DFT results

α-quartz SiO2 (P3221), C on O's site next to Mg on Si's site, charge 0, spin 1, about C1 symmetry by DD-PBE0 on HSE06 geometries (remark: the ground state is unsure) → sum of C atomic spin populations 1.60 electrons, sum of Mg atomic spin populations 0.01 electrons, sum of O atomic spin populations 0.29 electrons, sum of Si atomic spin populations 0.10 electrons
a-Ta₃N₅, reaction Ta-N + HF → Ta-F + H-N of one molecule with one Ta-N bond, at one 1.96 Å bond picked for a low transition state, with the attacked Ta bonded to 5 N, and the leaving N to 3 Ta at angles of 98° and 151° to the bond by r2SCAN on r2SCAN+rVV10 geometries (remark: the same calculation in r2SCAN+rVV10 missed its lab check on reaction energies; a learned potential made the glass; other bonds change too; the search is unsure in glasses with a metal; the molecule falls apart with no barrier; the attacked bond doesn't fully break) → E(product) − E(empty glass) − E(free molecule) -0.66 eV